Computed values

| crystal | space group | case | method | energy relative to the unstrained structure [meV/atom] | average in-plane stress (tensile positive) [GPa] |
|---|---|---|---|---|---|
| SrCaGe2Se4 | P2/m | +1.2% biaxial strain in the (001) plane | optB88-vdW | 1.827 | 0.938 |